Formula; Space group; System; Functional; Remark; Result
Ga3Al2P5; Imm2, orthorhombic; at the lattice parameters of Ga3Al2As5; GW (G0W0@r2SCAN); -; calculated minimum vertical band gap 2.436 eV
RhCu3; I4/mmm, tetragonal; -; PBEsol; -; bulk resistivity at room temperature 23 μΩ·cm
V3Cr; P4/mmm, tetragonal; -; r2SCAN; -; "average DOS within approximately ±0.2 eV of the Fermi level 1.409 states/eV per atom; mean Fermi speed 3.756 10⁵ m/s"
BaSr2Zn3O6; C2, monoclinic; -; r2SCAN; -; "shortest Zn–X distance (X in the first shell) 1.912 Å; maximum first-shell bond length around zinc 2.028 Å"
Cd6HgTe7; R3m, rhombohedral; -; vdW-DF-cx; -; mh* (harmonic average over directions) 0.116 m_e
Mo2TeSe3; C2/m, monoclinic; -; BEEF-vdW; doubtful; effective mass of electrons 0.72 m_e
NaBaScWO6; F-43m, cubic; -; B1WC; -; calculated band gap 3.6 eV
ZnGa2SiP4; I-42m; -; WC; -; calculated band gap 1.4 eV
Ta2NbRu6Pt3; C2/m, monoclinic; -; HSE06; -; average DOS within approximately ±0.4 eV of the Fermi level 0.473 states/eV per atom
NbVTa2; Fm-3m, cubic; at the lattice parameters of NbVMo2; HSE06; -; "average DOS within approximately ±0.2 eV of the Fermi level 1.058 states/eV per atom; mean Fermi speed 6.176 10⁵ m/s"
TiAuIn; F-43m, cubic; -; LAK; -; volume 22 Å3/atom
MgHgS2; R-3m, rhombohedral; -; HSE06+BSE; -; refractive index at λ = 589 nm from the Bethe–Salpeter equation 2.706
Y2Pt3PdAl2; P3m1, trigonal; -; r2SCAN; -; bulk resistivity at room temperature 19 μΩ·cm
CdPb2Zn2Se5; R3m; -; HISS+SOC; -; calculated band gap 1.3 eV
Be3Zn3S2Se4; Cm; -; PBEsol; -; "mh* (harmonic average over directions) 0.448 m_e; Voigt–Reuss–Hill shear modulus 39.13 GPa; Young's modulus (Voigt–Reuss–Hill average) 99.99 GPa; Poisson's ratio from the Hill-averaged bulk and shear moduli 0.278; longitudinal wave speed cL in a polycrystal 5.310 km/s"
Ca2Ti2SnSiO10; C2, monoclinic; under biaxial strain of +2.25% in the (010) plane, other dimensions fixed; PET-OMAD-S (machine-learned potential); -; wavenumber of the lowest-lying optical phonon at the Brillouin zone centre (negative if imaginary) -208.4 1/cm
ScInW2N6; Pm; -; HSEsol; without LO-TO splitting; highest-frequency Γ mode without LO–TO splitting 1015 1/cm
K2GeH6; P-3m1, trigonal; -; r2SCAN; -; "density ρ 2.270 g cm⁻³; mean nearest-neighbor separation 1.918 Å; unit cell dimension a 5.429 Å; unit cell dimension c 4.495 Å; mean distance d_avg of the 6 nearest atoms from the Ge site 1.685 Å"
Ba2RhPd; R3m, rhombohedral; +2.25% [1-100] uniaxial strain; PBEsol; -; wavenumber of the lowest-lying optical phonon at the Brillouin zone centre (negative if imaginary) 49.48 1/cm
MoPt2-type VPt2; Immm; +2% biaxial strain in the (001) plane; PBEsol; -; wavenumber of the lowest-lying optical phonon at the Brillouin zone centre (negative if imaginary) 103.1 1/cm
BaRhO6I; P312, trigonal; -; DD-RSH-CAM; -; calculated minimum vertical band gap 5.334 eV
Ti2RhPtZn2; P-6m2, hexagonal; -; PET-OMat-S (machine-learned potential); -; "Voigt–Reuss–Hill shear modulus 35.98 GPa; Young's modulus (Voigt–Reuss–Hill average) 100.0 GPa; C11 245.6 GPa; C12 151.2 GPa; C13 88.54 GPa; C33 228.2 GPa"
CsRbScInO4; P2/m, monoclinic; at the lattice parameters of CsRbTlInO4; HSE06; -; calculated minimum vertical band gap 3.890 eV
ScInN2; R-3m, rhombohedral; -; PBEsol; -; calculated band gap 1.8 eV
Cr3N; P6322, hexagonal; -; r2SCAN; -; volume 10 Å3/atom
AgCuZn4; C2/m, monoclinic; -; vdW-DF-cx; -; average DOS within approximately ±0.2 eV of the Fermi level 0.214 states/eV per atom
LuMgNO; P4/mmm; +2% biaxial strain in the (110) plane; PBEsol; without LO-TO splitting; highest-frequency Γ mode without LO–TO splitting 484 1/cm
Hf2InN; P63/mmc, hexagonal; -; mBEEF; -; average DOS within approximately ±0.2 eV of the Fermi level 0.347 states/eV per atom
Y2Fe2Ga; Immm; -; LDA; -; net magnetization 0.4 μ_B/atom
CoNiO3; R-3, rhombohedral; -; HSE06; -; "average DOS within approximately ±0.2 eV of the Fermi level 0.191 states/eV per atom; spin polarisation near the Fermi level 100 %; maximum atom-resolved spin moment 1.322 Bohr magnetons"
CsAlTe2; C2/c, monoclinic; -; PBEsol; -; "relative permittivity εr (electronic contribution, averaged over directions) 5.096; n∞ (orientational average) 2.257"
PbWO5; Cm, monoclinic; -; PBEsol; -; volume 15 Å3/atom